Computed values

NbReS2Se2 (space group R3m)
functional: r²SCAN
density of states within about 0.2 eV of the Fermi energy: 0.561 states/eV per atom

SnSi5C2 (space group Cm), (001)-plane biaxial strain: +3%, cell clamped out of plane
functional: PBE
density of states within about 0.2 eV of the Fermi energy: 0.078 states/eV per atom
E_strained − E_unstrained: 22.75 meV/atom
average of the two in-plane principal stresses (tension taken as positive): 6.965 GPa

GeSi3C3Sn (space group P3m1), +1.6% uniaxial deformation along [11-20], cell otherwise fixed
functional: LDA
density of states within about 0.2 eV of the Fermi energy: 0.124 states/eV per atom

TiNbSi4 (space group I4/mmm), using the ScNbSi4 cell parameters
functional: PBEsol
density of states within about 0.2 eV of the Fermi energy: 0.755 states/eV per atom

fcc Pd
functional: AM05
density of states within about 0.2 eV of the Fermi energy: 2.150 states/eV per atom
mean Fermi velocity ⟨v_F⟩: 2.899 10⁵ m/s

NbTi3Si3Ge (space group Pm)
functional: r²SCAN
density of states within about 0.2 eV of the Fermi energy: 0.526 states/eV per atom

Hg3S2Se (space group P-3m1), on the lattice of Pb3S2Se
functional: PBE
density of states within about 0.2 eV of the Fermi energy: 0.576 states/eV per atom

PtCu2 (space group P-3m1), +0.5% biaxial strain in the (0001) plane
functional: revPBE
density of states within about 0.2 eV of the Fermi energy: 0.387 states/eV per atom
mean Fermi velocity ⟨v_F⟩: 7.852 10⁵ m/s
E_strained − E_unstrained: 0.678 meV/atom
average of the two in-plane principal stresses (tension taken as positive): 1.501 GPa

CrFeAl2Ge2 (space group P-4m2)
functional: PBE
density of states within about 0.2 eV of the Fermi energy: 0.419 states/eV per atom
spin polarization around the Fermi energy: -28.43 %
max. atomic spin moment m_s: 1.709 Bohr magnetons

TaZrCN (space group P4/mmm), using the TaNbCN cell parameters
functional: revPBE
density of states within about 0.2 eV of the Fermi energy: 0.294 states/eV per atom
mean Fermi velocity ⟨v_F⟩: 9.522 10⁵ m/s

NiPt (space group Pm-3m)
functional: LDA (VWN)
density of states within about 0.2 eV of the Fermi energy: 1.761 states/eV per atom
mean Fermi velocity ⟨v_F⟩: 3.074 10⁵ m/s

ZrSnSe4 (space group P-3m1), on the lattice of VSnSe4
functional: PBE+D3(BJ)
density of states within about 0.2 eV of the Fermi energy: 0.156 states/eV per atom

AuGa2 (space group Fm-3m)
functional: PBEsol
density of states within about 0.2 eV of the Fermi energy: 0.309 states/eV per atom
mean Fermi velocity ⟨v_F⟩: 11.25 10⁵ m/s

Mn2Co3Pt3 (space group Pmm2), using the Mn2Co3Ni3 cell parameters
functional: LDA
density of states within about 0.2 eV of the Fermi energy: 1.306 states/eV per atom
spin polarization around the Fermi energy: 41.03 %
max. atomic spin moment m_s: 1.913 Bohr magnetons

HfSnSe4 (space group P-4m2)
functional: PBE
density of states within about 0.2 eV of the Fermi energy: 0.190 states/eV per atom

SrNbO2Se (space group P4/mmm)
functional: LDA
density of states within about 0.2 eV of the Fermi energy: 0.302 states/eV per atom
Hill shear modulus: 59.63 GPa
isotropic Young's modulus in the Voigt–Reuss–Hill (VRH) scheme: 155.9 GPa
elastic stiffness coefficient c11: 334.2 GPa
elastic stiffness coefficient c12: 129.5 GPa
elastic stiffness coefficient c13: 30.97 GPa